When Si dangling bond with two Si and one O back bonds near the interface of Si(001) with a HfO2/SiO2 stack (0.6 Å into the Si from interface 1, the upper (001) face of Si against SiO2, total charge 0, reaction: Si• + H2S → Si-SH + H) is calculated with HSE06 (remark: one path at one site in one model; the released atom ends up bonded, not free; more than one step, with one saddle converged; not checked against measurements), the E_TS − E(DB⁰) − E(H2S, gas) is 1.27 eV.
When unsaturated Si bond on an Si atom bonded to one Ge, one O and one Si near the interface of HfO2/SiO2 on Si0.75Ge0.25(001) with the in-plane lattice constant of Si (0.6 Å into the Si0.75Ge0.25 from interface 1, the upper (001) face of Si0.75Ge0.25 against SiO2, total charge 0, reaction: Si• + H2S → Si-SH + H) is calculated with HSE06 (remark: one path at one site in one model; the released atom ends up bonded, not free; an end point may not be fully relaxed; more than one step, with one saddle converged; not checked against measurements), the E_TS − E(DB⁰) − E(H2S, gas) is 1.33 eV.